Simulation summary

- Mo(CO)6 adsorbed on amorphous SiO2 with 4.1 OH per nm², coverage 0.69 per nm², intact: r2SCAN+rVV10 (remark: one small patch, and a learned potential made the glass; the surface is metastable, as it has a lower form) slab deformation energy 0.15 eV, E(adsorbate in adsorbed geometry) − E(relaxed free adsorbate) 0.07 eV, interaction energy between the distorted adsorbate and distorted surface -0.98 eV, change in nonlocal dispersion energy on adsorption -0.51 eV
- reaction Al(CH3CH(CH2)CH3)3Cl* + Ti(CH3)Cl2* → Al(CH3CH(CH2)CH3)2Cl* + Ti(CH3CH(CH2)CH3)(CH3)Cl2* on Al-terminated γ-TiAl(110): optB88-vdW//rev-vdW-DF2 (remark: this method puts whole depositions too far uphill) energy change of the surface reaction, each species adsorbed on its own -0.43 eV
- amorphous HfO2 with 6.7 OH per nm², reaction Hf(NMe2)4 → HfC8H24N4(H)* (in which the surface's O-H bond parts, with what it took from the surface in brackets; Hf(NMe2)4 = tetrakis(dimethylamido)hafnium) at a full inhibitor layer of ethanol (bound by EtOH + OH* → C2H5O* + H2O; 5.9 per nm²), less one molecule per cell,, 1.19 nm² cell, gas at 10 Pa: transition-state theory on rev-vdW-DF2//r2SCAN+rVV10 (remark: not checked against measurements; one patch of a glass that a learned potential made; with estimated vibrations) lg(k/s⁻¹) for the reaction starting from the adsorbed state, 250 °C 3.1
- β-phase Si3N4(0001) covered by 6.0 OH and 6.0 NH per nm², bis(ethylcyclopentadienyl)ruthenium adsorbed on a full inhibitor layer of bis(dimethylamino)dimethylsilane (bound by SiMe2(NMe2)2 + H* → SiC4H12N* + C2H7N; 2.0 per nm²), less one molecule per cell,, A = 1.50 nm², P = 10 Pa: transition-state theory on rev-vdW-DF2//r2SCAN+rVV10 (remark: not checked against measurements; the slab has a lower form; with estimated vibrations) log10(θ) at adsorption-desorption equilibrium for the intact molecule, 250 °C, reactions ignored -5.0
- clean Si(001)-(2×1) surface, reaction Ge2H6(g) → Ge2H5* + H* (dissociative adsorption) at the two atoms of one dimer (bare Si and bare Si), 2.36 nm² slab cell: r2SCAN+rVV10 (remark: not checked against measurements) energy of adsorption before reaction, with negative values for bound states -0.71 eV, energy of the product relative to the separated reactants -2.78 eV
- a Ga dangling bond (backed by three N) near the interface of Si3N4 on the polar faces of Al0.25Ga0.75N, 0.6 Å into the Al0.25Ga0.75N from interface 1, the metal face, (0001), of Al0.25Ga0.75N against Si3N4, total charge 0, reaction: Ga-H + HF → Ga-F + H2: HSE (remark: one path at one site in one model; the bonds that change differ from those named; a doubtful saddle; no saddle lies above both ends; not checked against measurements) barrier height for the reverse reaction 2.45 eV
- a-InGaZnO4 with OH coverage of 6.9 nm⁻², surface Zn atom (bonded to 4 O; 1.9 Å below the adsorbate-free surface's top heavy atom) beside reacted SiCl4 (split into Cl3Si (on O) and Cl (on Ga)), coverage = 0.86/nm2: r2SCAN on r2SCAN+rVV10 geometries (remark: one small patch, and a learned potential made the glass; the surface is metastable, as it has a lower form; other products may be lower) Zn Bader charge (ground state) 1.31 e, Bader charge of Zn with the core hole (hole charge included) 1.91 e
- β-ZrF4 (100) surface, reaction ZrH4* → Zr vacancy + ZrH4(g) at a top Zr atom (originally bonded to 6 F), lateral cell area of 1.54 nm²: ωB97M-V//r2SCAN+rVV10 (remark: not checked against measurements) energy cost of releasing the etch product from the surface into the gas phase 3.93 eV
- self-supporting (100)-cut sheet of tetragonal anatase (I41/amd) TiO2 made up of 8 layers of cations, 2×1 cell, with 2 × (O replaced by 2 F) on each face per 72 Å² cell: PBEsol on r2SCAN+rVV10 geometries (remark: not checked against measurements) surface formation energy (mean of both faces, relative to the crystal and free HF and H2O at 0 K) 0.03 J/m^2, E_sub per substitution of 2 F for one O on the pristine slab, using HF and producing H2O (negative when energetically favoured) -1.497 eV, abs. face-to-face vacuum-level offset 0.00 eV
- bare Ge(100), with buckled dimers (p(2×2)), B atom (in B2H6; bonded to 3 H, and to Ge of the surface) of reacted B2H6 (rearranged), coverage 0.78 per nm²: r2SCAN on r2SCAN+rVV10 geometries (remark: other products may be lower) B Bader charge (ground state) 1.35 e, Bader charge of B with the core hole (hole charge included) -0.28 e, adsorbate Bader electron gain in the core-hole state (overstates charge transfer) 0.78
- tungsten–rhenium neutral-atom pair in isolation, lowest-lying state found, central collision (b = 0), energy in the centre-of-mass frame: scalar-relativistic r2SCAN (remark: not checked against measurements; lacks spin-orbit coupling, which matters here) r_min(E = 1 eV) 1.698 Å, r_min(E = 3 eV) 1.653 Å, r_min(E = 10 eV) 1.549 Å, r_min(E = 30 eV) 1.399 Å, r_min(E = 100 eV) 1.189 Å
- manganese–iodine neutral-atom pair in isolation, lowest state found, referenced to the free atoms: scalar-relativistic MP2 (remark: not checked against measurements) interatomic potential energy U(r) at r = 0.5 Å 2071.6 eV, interatomic potential energy U(r) at r = 0.6 Å 1117.5 eV, interatomic potential energy U(r) at r = 0.7 Å 655.4 eV, interatomic potential energy U(r) at r = 0.8 Å 409.6 eV, interatomic potential energy U(r) at r = 0.9 Å 265.2 eV, interatomic potential energy U(r) at r = 1 Å 173.0 eV